formula & case & method & remark & interatomic distance in the N–N bond [Å] & highest harmonic LVM wavenumber of the defect in a rigid host [1/cm] & mean Bader charge on those nitrogen atoms [e] \\
\hline
N$_2$ interstitial in amorphous Ga$_2$O$_3$ & charge state 0, molecular N$_2$, neither N atom bonded to a metal & r2SCAN & a learned potential made the glass & 1.092 & 2418 & -0.02 \\
interstitial N$_2$ in a-InGaZnO with In:Ga:Zn = 1:2:1 & charge state 0, molecular N$_2$, neither N atom bonded to a metal & r2SCAN & a learned potential made the glass & 1.094 & 2392 & -0.03 \\